DFT (PBE) predicts that CsIF4 [I4/mcm] has a magnetic moment of 0.00 μ_B/atom. r2SCAN+U predicts that TiCuCsF7 [Cmcm] has a magnetic moment of 0.00 μ_B/atom.